DFT results

* NiTa2O6 [P-1, triclinic]: r²SCAN+U bulk modulus 96 GPa
* ScMoGe [P-62m, hexagonal]: r2SCAN bulk modulus 142 GPa
* Li5Mn9TiO20 [P-1, triclinic]: r²SCAN+U bulk modulus 131 GPa
* CuMg3V16O36 [P1]: r²SCAN+U bulk modulus 74 GPa
* NaBa4Sb3O12 [Im-3m, cubic]: r2SCAN bulk modulus 120 GPa
* Pd3Bi [Pmma]: r2SCAN bulk modulus 138 GPa
* C14 YOs2: r²SCAN+rVV10 bulk modulus 231 GPa
* Zr3Te2S4 [P3m1, trigonal]: r2SCAN bulk modulus 23 GPa
* TiP-type HfP: r2SCAN bulk modulus 153 GPa
* La2InGe2 [P4/mbm, tetragonal]: r2SCAN bulk modulus 61 GPa
* orthorhombic Ru2Ge3: LDA bulk modulus 199 GPa
* Ca7Cu16MoS16 [C2/m, monoclinic]: r2SCAN bulk modulus 83 GPa